Al2In2SbTe3 (space group Imm2, orthorhombic)
functional: GGA-PBEsol
formation energy: -0.2 eV per atom

Hf2NbSn4Ta3Zr2 (space group C2, monoclinic)
functional: optPBE-vdW
formation energy: -0.3 eV per atom

PtSe6Sn2 (space group P-31m, trigonal), isolated sheet, 1 layer
functional: r2SCAN+rVV10+SOC
formation energy: -0.4 eV per atom

CsRbPdS2 (space group Imm2)
functional: r2SCAN+SOC
formation energy: -1.1 eV per atom

Co2CuTi2 (space group P4/mbm, tetragonal)
functional: r2SCAN meta-GGA
formation energy: -0.2 eV per atom

AgAu8In2 (space group Immm, orthorhombic)
functional: HSE06 hybrid DFT
remark: doubtful: it includes the strain energy of another functional's geometry
formation energy: -0.1 eV per atom

CdO8Sn7 (space group Amm2, orthorhombic)
functional: HSE06+D3(BJ)
remark: doubtful: it includes the strain energy of another functional's geometry
formation energy: -1.3 eV per atom

Pt3Si2Sr (space group P63/mmc, hexagonal)
functional: r2SCAN meta-GGA
formation energy: -0.9 eV per atom

Sb2SiZr6 (space group P-62m, hexagonal)
functional: r2SCAN+SOC
remark: doubtful: it includes the strain energy of another functional's geometry
formation energy: -0.8 eV per atom

Li6SnZn5 (space group Immm, orthorhombic)
functional: SG4
formation energy: -0.2 eV per atom

CaGe2NiRu (space group I-4m2, tetragonal)
functional: optB86b-vdW
remark: doubtful: it includes the strain energy of another functional's geometry
formation energy: -0.5 eV per atom

Al3Ga2Zr (space group C2/c, monoclinic)
functional: r2SCAN+SOC
formation energy: -0.3 eV per atom

BaRh6Si4 (space group P-6m2)
functional: GGA-PBEsol
formation energy: -0.9 eV per atom

O9Si2SnZn3 (space group C2, monoclinic)
functional: r2SCAN meta-GGA
formation energy: -2.1 eV per atom

TiSn2S2SeTe3 (space group P1)
functional: rev-vdW-DF2
formation energy: -0.5 eV per atom

S3Sc8Te (space group I4mm, tetragonal)
functional: r2SCAN meta-GGA
formation energy: -1.2 eV per atom